With r²SCAN, we obtain for Bi16O25 (I-42m) a net magnetic moment of 0.05 μB/atom.
With phonons alone in r2SCAN, at 300 K, we obtain for BaRh2B2 (I4/mmm, No. 139) a mean free path of electrons at 300 K in r2SCAN, with any correction for spin-orbit coupling of 12.5 nm and a phonon-limited resistivity at 300 K in r2SCAN, with any correction for spin-orbit coupling of 24.94 μΩ cm.